DFT results

When TiCrO4 (Pmn21) (+0.75% shear strain between [010] and [001]) is calculated with r2SCAN, the net magnetic moment is 0.33 μB/atom. We ran PBE on MnAs2FeO6 (R3m) and found that its net magnetic moment is 0.10 μB/atom. We ran PBEsol on CeLaSb2Te2 (P4mm) (-1.5% uniaxial strain along [100]) and found that its net magnetic moment is 0.10 μB/atom. When BaLaCoO4 (Aea2) is calculated with PBE+U, the net magnetic moment is 0.00 μB/atom.